Compound  Symmetry  observed  Method  E<sub>form</sub> [eV atom⁻¹]
Mg<sub>2</sub>BeAsBr<sub>3</sub>  P-3m1, trigonal  -  r²SCAN  -1.26
Ba<sub>4</sub>Pm<sub>2</sub>Cu<sub>5</sub>TaO<sub>14</sub>  P4/mbm, tetragonal  -  r²SCAN  -2.40
LaNi<sub>2</sub>  P6<sub>3</sub>/mmc, hexagonal  LaNi2 (phase not stated): formation enthalpy -59.9 kJ/mol  r²SCAN  -0.23
Rb<sub>5</sub>Ba<sub>4</sub>Ta<sub>4</sub>O<sub>16</sub>  Cmmm, orthorhombic  -  r2SCAN+rVV10  -2.88
Al<sub>2</sub>GeO<sub>5</sub>  P-1, triclinic  -  r²SCAN  -2.74
Tm<sub>2</sub>GeO<sub>5</sub>  C2/c, monoclinic  -  HSE  -3.08
Ac<sub>2</sub>Si<sub>2</sub>S<sub>7</sub>  P2<sub>1</sub>/c, monoclinic  -  r²SCAN  -1.64
Mg<sub>3</sub>ZrSn<sub>4</sub>I<sub>18</sub>  P3, trigonal  -  HSE  -0.87
RhAs<sub>11</sub>S<sub>12</sub>Br<sub>12</sub>  P1, triclinic  -  HSE06+D3  -0.30
MgSc<sub>4</sub>Al<sub>6</sub>O<sub>16</sub>  C2/m, monoclinic  -  PBE0  -3.34
BaFe7Sc15InS32  Cm  -  r²SCAN  -1.68
CaY2ScAl3HfO12  Ibca  -  r²SCAN  -3.64
Ba<sub>12</sub>Zr<sub>9</sub>Mo<sub>2</sub>O<sub>36</sub>  P-3m1, trigonal  -  r²SCAN  -3.39
Na<sub>2</sub>Ti<sub>4</sub>O<sub>9</sub>  P2<sub>1</sub>/m, monoclinic  -  r2SCAN+rVV10  -3.11
NbNi<sub>6</sub>Al  Pm-3m, cubic  -  r²SCAN  -0.36
Ba<sub>2</sub>Ti<sub>5</sub>O<sub>9</sub>  P4/mmm, tetragonal  -  r²SCAN  -3.14